Calculated properties

Compound	Symmetry	System	Method	Remark	Result
free-standing (101)-oriented anatase TiO$_{2}$ film (I41/amd, 6 cation layers thick)	-	2×1 surface cell, unpassivated surfaces, 1 Ta_Ti and 1 N_O co-doping per 39 Å² supercell, dopants in the central layers of the slab	PBEsol on r2SCAN+rVV10 geometries	not checked against measurements	solution energy (taking up monoclinic TaON and giving off rutile TiO2) 0.569 eV per Ta; abs. change in face-to-face E$_{vac}$ offset (doped vs. undoped) 0.01 eV
a-InGaZnO$_{4}$ cooled at a rate of 3 × 10¹² K/s	-	O atom (neighbours Ga at 1.82 Å (which has 4 O), Zn at 1.90 Å (4 O), Zn at 1.94 Å (4 O)), melt-quench model no. 7, without defects, 1 eV smearing, energy calibration from the experimental ZnO peak position	r2SCAN with half a core hole	not checked against measurements; a learned potential made the glass	O K-edge XANES peak height (absolute cross section, peak 1 of 3) 1.01 Mb; oxygen K-edge photoabsorption cross section at peak 2 of 3 1.09 Mb; oxygen K-edge X-ray absorption cross section at peak 3 of 3 0.65 Mb
monoclinic HfO2	P21/c	S on O's site next to Ti on Hf's site, in its lowest form at each charge	r2SCAN meta-GGA	the supercell may bias an open shell's anisotropy; not checked against measurements	∂E^f/∂ε$_{biax}$, (001) plane, tensile ε > 0, q = -1, E$_{F}$ = VBM -200 meV/%; formation energy change per unit tensile strain under [100] uniaxial stress, q = -1, E$_{F}$ at the valence band maximum -62 meV/%
amorphous indium-zinc oxide (1:2 In:Zn)	-	In atom (bonded to 6 O at 2.06 to 2.22 Å), melt-quench model no. 5, without defects	r2SCAN meta-GGA	such values missed their lab check, which had only other elements; a learned potential made the glass	C_Q(¹¹⁵In) -158 MHz; asymmetry parameter of the nuclear quadrupole interaction 0.36
a-InGaZnO (In:Ga:Zn = 1:3:2)	-	O atom (bonded to 1 In and 2 Ga; 2.96 Å from the defect) at interstitial H (charge -1; as H on metal; nearest metals In at 1.9 Å, Ga at 1.9 Å, Zn at 2.0 Å, Ga at 3.1 Å and Ga at 3.3 Å)	r2SCAN meta-GGA	such values missed their lab check; a learned potential made the glass; usually not the lowest form at this charge	¹⁷O quadrupolar coupling constant C_Q -2.35 MHz; asymmetry parameter of the nuclear quadrupole interaction 0.82
amorphous In-Ga oxide (In:Ga = 3:1)	-	O atom (of a hydroxyl; neighbours In at 2.14 Å (which has 6 O), In at 2.16 Å (5 O); H at 0.991 Å; 0.99 Å from the defect) at interstitial H (charge -1; as a hydroxyl; nearest metals Ga at 2.4 Å, In at 2.4 Å, In at 2.5 Å, In at 2.7 Å and In at 3.5 Å)	LAK ΔSCF on r2SCAN geometries	a learned potential made the glass; metals trap two of the electrons, and in HSE06 such forms are almost never as stable as charge +1; includes a lasting rearrangement of the glass; without the cell's charged background, about 0.2 eV higher per unit of positive charge	XPS chemical shift ΔE$_{b}$ of the O 1s level relative to its mean in the defect-free film 1.21 eV
hydroxylated hexagonal La$_{2}$O$_{3}$(0001) (10.0 OH/nm²)	-	surface O atom (bonded to H and 2 La, and to Zr of the adsorbate; 0.1 Å above the adsorbate-free surface's top heavy atom) beside the adsorbed product of the step O-H* + Zr(NMe2)4 → O-Zr(NMe2)3* + HNMe2, surface coverage 0.83 nm⁻²	PBEsol ΔSCF on r2SCAN+rVV10 geometries	its lab check passed, but had no case like this; one of several forms of this termination; the surface is metastable, as it has a lower form; the product may have lower forms; a little less sure, as it converged slowly	BE(O 1s) relative to E$_{vac}$ of the surface prior to adsorption (single-line experimental calibration) 534.74 eV
c-Si	-	strontium at a substitutional site (Sr$_\text{Si}$), charge state +1, 1 unpaired electron, off-center Sr	HSE06 hybrid DFT	rough, as its spin state depends on the k-points; rough, as an atom is too loosely held to be harmonic	on-site spring constant k$_{min}$ of strontium in the most compliant direction 2.4 eV/Å²; intermediate principal on-site spring constant k$_{mid}$ of strontium 5.0 eV/Å²; on-site spring constant k$_{max}$ of strontium in the direction of greatest stiffness 8.2 eV/Å²
pristine C54 TiSi$_{2}$(001)	-	C atom (in C5H5; bonded to H and 2 C, and to Ti of the surface; one of 5 alike) of reacted HfCp(NMe2)3 (split into C6H18HfN3 (on Si and Ti) and C5H5 (on Ti)), surface coverage 0.64 nm⁻²	r2SCAN+rVV10	the thin slab distorts; the surface is metastable, as it has a lower form; other products may be lower	d(C–H) 1.08 Å; smallest bond length d(C–C) 1.41 Å; longest C–C bond length 1.42 Å; r(C_ads–Ti_surf) 2.39 Å; height relative to the topmost heavy atom of the surface before adsorption 2.6 Å
BN	F-43m	Sn migration by the vacancy mechanism, path: the lowest for long-range travel, on B's site, paired with a vacancy of B, charge -2	HSE06 hybrid DFT	not checked against measurements	ΔP$_{min}$, lowest principal value of the transition-state elastic dipole tensor less the orientational average of the ground-state one (P > 0 for expansion) -9.6 eV; intermediate principal value of the saddle-point elastic dipole tensor relative to the orientation-averaged ground state (positive = expansive) -1.2 eV; maximum eigenvalue of the elastic dipole difference P$_{saddle}$ − ⟨P$_{gs}$⟩, with ⟨ ⟩ the average over orientations (positive = expansive) 19.7 eV
rhombohedral LaAlO$_{3}$	-	interstitial iron (Fe$_\text{i}$), each chemical potential set to the energy per atom of the pure element	HSE06 hybrid DFT	a lower state may be missing; a hybrid suits this metal reservoir poorly; not checked against measurements	defect formation energy at mid-gap 4.74 eV; favoured charge state with the Fermi energy at the middle of the band gap 2 e; E$_{form}$ at the VBM (q = +3) -2.39 eV; E$_{form}$ at the VBM (q = +2) -0.74 eV; E$_{form}$ at the VBM (q = +1) 2.25 eV; E$_{form}$ at the VBM (q = 0) 6.10 eV
one Re atom on suspended single-layer 1H-WSe$_{2}$ with two adjacent Se2 double vacancies, each an empty column	-	-	HSE06+rVV10 on r2SCAN+rVV10 geometries	not checked against measurements; leaving the opening costs more	E$_{b}$ for penetration through the sheet, from the landing site 0.60 eV
HfZrO$_{4}$	Pc, monoclinic	silicon-for-hafnium substitution next to an aluminum-for-hafnium substitution (Si$_\text{Hf}$–Al$_\text{Hf}$), polar orthorhombic phase, Hf and Zr in alternate (001) planes, charge 0, spin 1/2, about C1 symmetry, nucleus: Hf with 7 O at 2.05 to 2.37 Å, 3.6 Å from the atom with the most spin	DD-PBE0 on HSE06 geometries	a lower, rearranged state exists; the isotropic part lacks core polarization	A$_{iso}$(¹⁷⁷Hf) -7.22 MHz; ¹⁷⁷Hf anisotropic hyperfine parameter b (A∥ = a + 2b) 0.74 MHz
a-InGaZnO (In:Ga:Zn = 3:2:1)	-	In atom (bonded to 4 O at 2.07 to 2.11 Å), melt-quench model no. 5, without defects	HSE06 on r2SCAN geometries	such values missed their lab check, which had only other elements; a learned potential made the glass	C_Q(¹¹⁵In) -292 MHz
Ta	Im-3m, cubic	substitutional Ni (Ta site) at the 1/2⟨111⟩ dislocation of edge character, b = 1/2⟨111⟩, line direction ⟨112⟩, slip plane (110), defect spacing of 8.0 Å along the line	r2SCAN on PBEsol geometries	this method missed its lab check	defect–dislocation binding energy, positive for attraction 0.92 eV
antiferrodistortive SrTiO$_{3}$	-	ruthenium-for-titanium substitution (Ru$_\text{Ti}$), charge +2, spin 1, about C1 symmetry, nucleus: O with 1 Ru at 1.86 Å, 1 Ti at 2.16 Å and 2 Sr at 2.70 to 2.74 Å, 1.86 Å from the atom with the most spin, mean of 2 alike	DD-PBE0 on HSE06 geometries	some of the distortion may be the host's own	¹⁷O A$_{iso}$ -2.97 MHz; uniaxial hyperfine constant b of the oxygen-17 nucleus (A∥ = a + 2b) -10.5 MHz; C$_{Q}$(¹⁷O) 3.10 MHz; atomic spin population (Voronoi partitioning) 0.100 electrons
amorphous indium-gallium oxide (2:1 In:Ga)	-	In atom (bonded to 5 O at 2.07 to 2.32 Å), melt-quench model no. 5, without defects	HSE06 on r2SCAN geometries	such values missed their lab check, which had only other elements; a learned potential made the glass	C_Q(¹¹⁵In) 150 MHz
Pd at the Σ13 (510) symmetric tilt grain boundary about [001] in fcc Cu	-	preferred segregation site, areal solute density 1/0.98 nm⁻²	r2SCAN meta-GGA	-	shortest Pd-Cu distance from the solute 2.63 Å; Bader charge of the Pd solute -0.27 e; V$_{Voronoi}$ of the Pd solute 15.0 Å³
OH- and H-passivated Ge(100)-2×1 (one of each per dimer, OH lining one side of the row and H the other)	-	Cl atom (bonded to Ge of the surface) of reacted BCl3 (split into BCl2HO (with OH from the slab, with no bond to the surface) and Cl (on Ge)), surface coverage 0.78 nm⁻²	r2SCAN on r2SCAN+rVV10 geometries	other products may be lower	Cl Bader charge (ground state) -0.56 e; Bader charge on core-ionised Cl, counting the hole's positive charge 0.07 e; screening electrons gained by the adsorbate with the core hole (Bader count, which overstates charge transfer) 0.34
monoclinic ZrO2	P21/c	Sc on Zr's site next to Y on Zr's site, charge -1, spin 1/2, about C1 symmetry, nucleus: O with 2 Zr at 2.00 to 2.12 Å and 1 Y at 2.17 Å, 2.9 Å from the atom with the most spin	HSE06 hybrid DFT	this charge is never the stable one	smallest-magnitude principal value of the ¹⁷O hyperfine tensor -0.82 MHz; ¹⁷O HFC principal value A$_{ii}$ (second largest in magnitude) -1.08 MHz; ¹⁷O principal hyperfine coupling constant (largest in magnitude) -14.0 MHz; core spin-polarisation contribution to A$_{iso}$(¹⁷O) 3.53 MHz
gaseous Ir(CO)(N2)	-	name: carbonyl(dinitrogen)iridium	G0W0@ωB97X-D3(BJ)//ωB97X-D3(BJ)	not checked against measurements	ionization energy of occupied level 13, counted from the highest, degenerate levels grouped 34.7 eV; ionization energy of occupied level 14, counted from the highest, degenerate levels grouped 35.6 eV
2H-WSe$_{2}$	-	tungsten vacancy next to an oxygen-for-selenium substitution (V$_\text{W}$–O$_\text{Se}$), 2H polytype, at the measured lattice, charge -2, C1 but nearly Cs symmetry	DFT (PBEsol)	the ground state's spin is unsure	average distance between the defect O and its 2 neighbouring W atoms in a supercell of 72 lattice sites sampled at a single k-point 1.951 Å
gaseous Hf(NMe2)2(OAc)	-	name: (acetato)bis(dimethylamido)hafnium	ωB97M-V//ωB97X-D3(BJ)	not checked against measurements	electron affinity (adiabatic) 0.31 eV
PtSSe (S-Pt-Se from the top) on HfS$_{2}$ in the AbC AbC stacking	-	stacking notation starts at the bottom, capitals mark anions, common in-plane lattice imposed on the layers	rev-vdW-DF2 with spin-orbit coupling	not checked against measurements	valence band edge E$_{v}$ relative to the upper vacuum level (at fractional position 0.41 along the line from Γ to K) -6.437 eV; layer 1 character of the valence-band maximum (bottom layer = 1) 1 %; layer 2 character of the valence-band maximum (bottom layer = 1) 99 %; M-valley conduction band edge E$_{c}$ relative to the vacuum level on the upper side -6.060 eV; proportion of the conduction-band-edge state localised in layer 1 from the bottom 99 %; proportion of the conduction-band-edge state localised in layer 2 from the bottom 1 %
reaction Mo(CH2CHCH2)Cp(CO)2* → MoCp(CO)2* + CH2CHCH2* on Mo(321) precovered with 1.8 CH2CHCH2 per nm²	-	slab area 1.67 × 10⁻¹⁴ cm² per cell	r2SCAN+rVV10//rev-vdW-DF2	the same calculation in rev-vdW-DF2 missed its lab check on clean surfaces' barriers; the barrier may be far too high, as the path may not begin at the reactant's lowest pose; the layer rearranges into a higher form than its reference, and a lower one may exist; the search may have missed a lower arrangement of the layer; the clean surface was searched harder than the layer; the saddle is mainly another motion than the bond's breaking; the clean surface's value is doubtful; it binds differently on the clean surface	transition-state destabilization relative to the clean surface, both energies referenced to the gas (positive = less stable) 0.94 eV
amorphous gallium-zinc oxide (5:1 Ga:Zn)	-	Ga atom (bonded to 4 O; 3.81 Å from the defect) at an O vacancy (charge 0; the missing O was bonded to 2 Ga and 1 Zn; nearest metals Ga at 1.6 Å, Ga at 1.6 Å, Zn at 2.3 Å, Ga at 2.9 Å and Ga at 3.2 Å)	HSE06 on r2SCAN geometries	such values missed their lab check; a learned potential made the glass	⁷¹Ga NMR quadrupolar coupling parameter C_Q 25.7 MHz
zinc-blende GaP	-	chromium-for-gallium substitution (Cr$_\text{Ga}$), charge state -1, 4 unpaired electrons, free-carrier scattering neglected, defect concentration 1 × 10²⁰ cm⁻³	PBEsol (partly with r2SCAN force constants) + T-matrix and Boltzmann transport	the same calculation in r2SCAN missed its lab check on dopants that give free carriers; the defect's scattering is probably a little low; leaves out scattering by the defect's spin or reorientation; rough, as its electronic state depends on the k-points; sensitive to a small gap between the defect's levels	κ$_{ph}$ at T = 200 K 26.9 W/m·K; κ$_{ph}$ at T = 400 K 17.5 W/m·K; κ$_{ph}$ at T = 600 K 13.3 W/m·K
α-quartz SiO2(10-10) with 7.6 vicinal silanols per nm², after adsorbing 1.5 HF per nm²	-	periodic surface cell, 1.31 nm² in area	r2SCAN+rVV10	-	average Bader charge on added F atoms coordinated to 1 Si -0.87 e; mean F-Si bond length for added F bonded to 1 Si 1.591 Å
a-InGaZnO (In:Ga:Zn = 2:1:1)	-	O atom (neighbours Ga at 1.90 Å (which has 3 O), Zn at 1.91 Å (4 O), In at 2.12 Å (5 O); 2.48 Å from the defect) at an O vacancy holding one H (charge -1; as H on metal; the missing O was bonded to 1 In, 1 Ga and 1 Zn; nearest metals Ga at 1.5 Å, In at 1.8 Å, Zn at 2.1 Å, In at 3.6 Å and In at 3.6 Å)	r2SCAN meta-GGA	not checked against measurements; a learned potential made the glass; it may ionize in a larger cell; metals trap two of the electrons, and in HSE06 such forms are almost never as stable as charge +1; without the cell's charged background, about 0.2 eV higher per unit of positive charge; with the core hole its sign may differ	O 1s XPS binding energy shift (initial-state approximation) referenced to the mean of all O sites in the defect-free film -0.54 eV; defect-induced initial-state shift in the O 1s binding energy of the same atom -0.48 eV
H$_{3}$PO$_{4}$-assisted hydrolysis of the Ge–Ge bond in the germanium cluster model GeH(GeH$_{3}$)$_{2}$-GeH$_{3}$ in aqueous solution	-	cluster + 3 explicit waters, 1 mol dm⁻³ etchant, competing non-lowest path, dissociative	ωB97M-V/C-PCM//B3LYP-D4	this method missed its lab check; rough, as a constrained structure stands in for a saddle; ωB97M-V's barriers for Ge and SiGe are far above those from measured etch rates	ΔG‡ at 25 °C (maximum rise in G from the reactants or any prior minimum) 211.8 kJ/mol
AlP (F-43m) with Ge on 6.25% of the P sites (1.5×10²¹ cm⁻³)	-	periodic array of neutral dopants, at the undoped r2SCAN lattice, site symmetry -43m	r2SCAN meta-GGA	not checked against measurements	mean Ge nearest-neighbour bond length 2.431 Å; deviation of the germanium position from the ideal site 0.00 Å; mean undoped-host bond length at the substitution site 2.372 Å
solid Li2(hmds)2(C4H10O)2 (C4H10O has SMILES CCOCC)	-	2 formula units per primitive cell of the P-4n2 molecular crystal	rev-vdW-DF2	this method missed its lab check on differences between like compounds; melting and decomposition are ignored; this method overstates metal-organics' vapor pressures, on average over tenfold; a very soft mode may overstate the entropy and pressure; this functional's sublimation energies depend on the pseudopotentials	vapour pressure at 25 °C expressed as log₁₀(p/Pa) -7.2; vapour pressure at 125 °C expressed as log₁₀(p/Pa) -0.5; vapour pressure at 175 °C expressed as log₁₀(p/Pa) 1.7; vapour pressure at 225 °C expressed as log₁₀(p/Pa) 3.4; T$_{sub}$(P$_{vap}$ = 1 Torr) 460 K